transition-state theory on rev-vdW-DF2//r2SCAN+rVV10 gives the reaction SiH2Cl2(g) → SiHCl2* + H* (dissociative adsorption) at the two atoms of one dimer (bare Si and bare Si) on otherwise Br-covered Si(001)-2×1 (2.36 nm² cell) (remark: r2SCAN+rVV10 missed its lab check on barriers) a log10 of the rate of crossing the barrier in s⁻¹ (from the gas at 1 Torr, per free site, 400 °C) of 1.9, a log10 of the rate of crossing the barrier in s⁻¹ (from the gas at 1 Torr, per free site, 600 °C) of 1.7, a log10 of the rate of crossing the barrier in s⁻¹ (from the gas at 1 Torr, per free site, 800 °C) of 1.7, a log10 of the rate of crossing the barrier in s⁻¹ (from the gas at 1 Torr, per free site, 1000 °C) of 1.7, a log10 of the rate constant of crossing the barrier in s⁻¹ (from the adsorbed state, 400 °C) of 9.1 and a log10 of the rate constant of crossing the barrier in s⁻¹ (from the adsorbed state, 600 °C) of 9.8.
transition-state theory on HSE06-D3(BJ)//r2SCAN+rVV10 predicts that the reaction O-AlMe(OiPr)* + H2O → O-Al(OH)(OiPr)* + CH4 (co-reactant's ligand exchange; following O-H* + AlMe2(OiPr) → O-AlMe(OiPr)* + CH4; the grafted Al is bonded to one O and one OH of the surface) on hydroxylated α-cristobalite SiO2(101) with 4.9 single silanols per nm² (cell cross-section 1.63 nm² parallel to the surface) (remark: r2SCAN+rVV10 missed its lab check on barriers; a lower path may exist) has a log10 of the rate of crossing the barrier in s⁻¹ (from the gas at 1 Torr, per free site, 100 °C) of -3.4, a log10 of the rate of crossing the barrier in s⁻¹ (from the gas at 1 Torr, per free site, 200 °C) of -2.3, a log10 of the rate of crossing the barrier in s⁻¹ (from the gas at 1 Torr, per free site, 300 °C) of -1.5, a log10 of the rate of crossing the barrier in s⁻¹ (from the gas at 1 Torr, per free site, 400 °C) of -1.0, a log10 of the rate constant of crossing the barrier in s⁻¹ (from the adsorbed state, 100 °C) of -3.3 and a log10 of the rate constant of crossing the barrier in s⁻¹ (from the adsorbed state, 200 °C) of 0.2.